Computed values

Q: What does transition-state theory on rev-vdW-DF2//r2SCAN+rVV10 (no better than guessing on published processes) give for the initial uptake of HfCl4 after the inhibitor ethanol (100 Pa; a full layer wherever it stays) on bare Cu(111) vs. hydroxylated monoclinic ZrO2(-111) (4.5 bridging OH nm⁻²) (precursor at 10 Pa) (remark: this method missed its lab check on sticking probabilities; first steps on ideal surfaces, not a film's selectivity; the limits are for a further step that takes 1 s or no time; this approach missed its lab check on selectivity; uptake on ZrO2 is rough)?
A: The lower limit of log10 r_uptake(Cu(111)) − log10 r_uptake(ZrO2) at 150 °C is -5.8, the lower limit of log10 r_uptake(Cu(111)) − log10 r_uptake(ZrO2) at 250 °C is -6.9, the lower limit of log10 r_uptake(Cu(111)) − log10 r_uptake(ZrO2) at 350 °C is -7.7, the orders of magnitude by which uptake on Cu(111) is faster than on ZrO2 at 150 °C, upper limit is 3.0, the orders of magnitude by which uptake on Cu(111) is faster than on ZrO2 at 250 °C, upper limit is 3.3 and the orders of magnitude by which uptake on Cu(111) is faster than on ZrO2 at 350 °C, upper limit is 3.3.